Calculated properties

When hexagonal Mg3Pd2CuGa3 (space group P-62m) is calculated with PET-OMat-S (machine-learned potential), the bulk modulus is 80 GPa.
We ran PET-OMAD-S (machine-learned potential) on tetragonal SrPd2SiAs (space group I4mm) and found that its bulk modulus is 97 GPa.
We ran DFT-HSE06 on tetragonal SrIrAl4Si2 (space group P4/mmm) and found that its bulk modulus is 100 GPa.
When orthorhombic TaIrRhNi (space group Pmmm) is calculated with DFT-PBEsol, the bulk modulus is 294 GPa.